Simulation summary

Crystal, Space group, Case, Theory, Result, measured
Mg2Zn3O5, I-4m2, at 6 GPa, DFT (PBEsol), volume 11 Å³ per atom, -
Hf2 N4 Ta1 Zr1, "Pmm2, No. 25", -, DFT (r2SCAN), energy of formation -1.7 eV per atom, -
Mn1 Pt1, "P4/mmm, No. 123", -, WC, density of states within about 0.4 eV of the Fermi level 0.554 states/eV per atom; largest spin moment on one atom 3.609 μB, "ordered moment 4.3 μB (for Mn, atomically ordered)"
Ba1 Cd2 F8 Sr1, "Cm, No. 8", -, DFT (PBEsol), computed band gap 3.8 eV, -